[PBE] La4Se3S (Pm-3m): mean atomic volume = 28 Å^3/atom
[PBE] YSc6InN8 (C2/m, monoclinic), +0.8% uniaxial deformation along [001]: hole effective mass (harmonic mean over directions) = 0.391 mₑ, energy relative to the unstrained structure = 0.618 meV atom⁻¹, uniaxial stress (+ tensile, − compressive) = 2.138 GPa
[PBEsol] ZrS2 (P42/nmc, tetragonal) (remark: doubtful): hole effective mass (harmonic mean over directions) = 0.349 mₑ
[GFN1-xTB (tight binding)] AlB5N6 (P-62m, hexagonal), uniaxially strained by -4.5% along [1-100], zero transverse strain: energy relative to the unstrained structure = 45.23 meV atom⁻¹, uniaxial stress (+ tensile, − compressive) = -32.84 GPa
[PBE+D3(BJ)] AlB3N4 (P-6m2, hexagonal) (remark: doubtful): E_form = -0.5 eV atom⁻¹
[PBEsol] AgBF4 (Cmcm, orthorhombic), at the lattice parameters of NaBF4 (remark: without LO-TO splitting): maximum zone-center phonon frequency (no LO-TO splitting) = 1055 1/cm
[PBEsol] La2ScAlO6 (I4/m), +1.6% biaxial strain in the (001) plane: strain perpendicular to the (001) plane = -0.968 %
[PBE+D3(BJ)] CdMgCl4 (C2/m): compression modulus = 21 GPa
[HSE06@PBE] Y2O3 (P-421c), +2.4% biaxial strain in the (110) plane: calculated E_g^dir = 4.901 eV [experimental value: unstrained Y2O3 (cubic, Ia-3): band gap 5.6 eV]
[vdW-DF-cx] Sc2InAlN4 (P4/mmm, tetragonal): hole effective mass (harmonic mean over directions) = 0.281 mₑ, G_H = 137.7 GPa, isotropic Young's modulus in the Voigt–Reuss–Hill (VRH) scheme = 333.3 GPa, C11 = 406.2 GPa, C12 = 68.09 GPa
[LDA] Ga2PAs (P3m1, trigonal): Θ_D (elastic) = 384.6 K
[PBEsol] Ba2SnPbO6 (P4/mmm, tetragonal), -1% equibiaxial strain in (100) (remark: doubtful): near-Fermi-level density of states (DOS, window half-width ≈ 0.2 eV) = 0.036 states/eV per atom